Q: What does transition-state theory on r2SCAN+rVV10 give for the reaction C2H2N3* + H2O → triazole + OH* at a full inhibitor layer of 1,2,4-triazole (bound by triazole + OH* → C2H2N3* + H2O; 3.4 per nm²) on OH-terminated amorphous SiO2 (4.1 OH nm⁻²) (in-plane cell area 1.45 nm², pressure of the gas 10 Pa) (remark: this method missed its lab check on layers' densities and losses; one patch of a glass that a learned potential made; the slab has a lower form)?
A: The log10 of the first-order rate constant for desorption of the gaseous product in s⁻¹ at 250 °C is 11.5 and the lg of the reactive collision probability at the surface at 250 °C is -0.5.